Formula; Symmetry; Case; Theory; Remark; Isotropic ⁷³Ge hyperfine constant [MHz]; ⁷³Ge dipolar hyperfine constant T (A∥ = a_iso + 2T) [MHz]
Ge; -; Au on a lattice site (AuGe), at the measured lattice, charge -2, spin 1/2, about Cs symmetry, nucleus: Ge with 3 Ge at 2.43 to 2.46 Å and 1 Au at 2.45 Å, with the most spin; PBEsol on HSE06 geometries; "not a gapped ground state in this method; sensitive to the k-mesh; rough, as it's sensitive to the k-mesh; the isotropic part lacks core polarization"; -56.8; -5.38
rutile GeO2; P42/mnm; Cu on Ge's site, charge 0, spin 3/2, about Cs symmetry, nucleus: Ge with 6 O at 1.82 to 1.97 Å, 2.95 Å from the atom with the most spin; r²SCAN on HSE06 geometries; the isotropic part lacks core polarization; 5.04; -0.09
zinc blende SiGe; -; Co substituting for Si (CoSi), an ordered alloy, charge -1, spin 1, about Cs symmetry, nucleus: Ge with 1 Co at 2.36 Å and 3 Si at 2.39 to 2.40 Å, 2.36 Å from the atom with the most spin; PBEsol on HSE06 geometries; the isotropic part lacks core polarization; -15.0; -2.15